Calculated properties

BiPd₄P (Cm) by PET-MAD-S 1.6 (machine-learned potential) (remark: doubtful: the cell and its end members may not have kept one structure) => E_mix (ref. Pd₂P and Pd₂Bi, both Cmc21) 12.66 meV atom⁻¹